Simulation summary

Calculations on Ag4PdCu3 (space group C2/m) with r2SCAN yield a formation energy per atom of 0.06 eV per atom.